First-principles data

Q: What does RPBE//rev-vdW-DF2 give for Mo(C2H5)Br3* dissociation into MoBr3* and C2H5* on Mo(110) (remark: a lower path, on which other bonds change too, may exist; no saddle was found on the path; a reactant or product has no intact minimum; further bonds break past the saddle)?
A: The energy of the highest point on the proposed path relative to the adsorbed reactant is 0.56 eV.

Task: estimate the RPBE//rev-vdW-DF2 result for the reaction Ru(cyclo[C(CH2CH3)CCHCHCH])* → Ru* + cyclo[C(CH2CH3)CCHCHCH]* on Ru(10-15) (remark: no saddle, and the path may rise further).
Answer: energy of the highest point on the proposed path relative to the adsorbed reactant 0.53 eV